First-principles data

Q: What does r2SCAN+D3(BJ)-ATM give for MgSb₂ [No. 33]?
A: The ⟨ε_∞⟩ is 9.004 and the directionally averaged long-wavelength refractive index is 3.001.

Task: estimate the LDA result for NaAsS₂ [No. 9] (remark: doubtful).
Answer: ⟨ε_∞⟩ 7.394 and directionally averaged long-wavelength refractive index 2.719

Task: estimate the r²SCAN result for sodium hexachlorostannate (Na₂SnCl₆) [No. 162].
Answer: ⟨ε_∞⟩ 2.849 and directionally averaged long-wavelength refractive index 1.688

Q: What does r2SCAN+D3(BJ) give for MgCdZn₂S₄ [No. 121] (under uniaxial strain of -1.5% in the [110] direction)?
A: The ⟨ε_∞⟩ is 4.980 and the directionally averaged long-wavelength refractive index is 2.232.

Task: estimate the GGA-PBEsol result for RbIn2TlSe4 [P-6m2] (remark: doubtful).
Answer: ⟨ε_∞⟩ 9.476 and directionally averaged long-wavelength refractive index 3.078

Q: What does r²SCAN give for MgLaLuSiO₆ [No. 146]?
A: The ⟨ε_∞⟩ is 4.064, the directionally averaged long-wavelength refractive index is 2.016 and the birefringence Δn (n_e − n_o) is -0.029.

Task: estimate the r²SCAN result for Mg₂CdTe₂Se [No. 36].
Answer: ⟨ε_∞⟩ 5.365 and directionally averaged long-wavelength refractive index 2.316

Task: estimate the GGA-PBEsol result for Cd₄SiGeO₈ [No. 216] (remark: doubtful).
Answer: ⟨ε_∞⟩ 4.783 and directionally averaged long-wavelength refractive index 2.187

Q: What does LDA give for Ta2O5 [Cmmm] (+0.8% biaxial strain in the (010) plane)?
A: The ⟨ε_∞⟩ is 5.616 and the directionally averaged long-wavelength refractive index is 2.370.
As measured, unstrained Ta2O5 (phase not stated) has an electronic permittivity of 4.84 (from refractive index squared) and a refractive index of 2.28 (at 400 nm).

Task: estimate the GGA-PBEsol result for CsLiHgTe₂ [No. 67].
Answer: ⟨ε_∞⟩ 5.937 and directionally averaged long-wavelength refractive index 2.437

Task: estimate the GGA-PBEsol result for BeNaAgSiSe₄ [No. 82].
Answer: ⟨ε_∞⟩ 6.945, directionally averaged long-wavelength refractive index 2.635 and birefringence Δn (n_e − n_o) -0.149

Task: estimate the SOGGA result for Hg₃Al₃S₃I₂Br [No. 157] (remark: doubtful).
Answer: ⟨ε_∞⟩ 6.562 and directionally averaged long-wavelength refractive index 2.562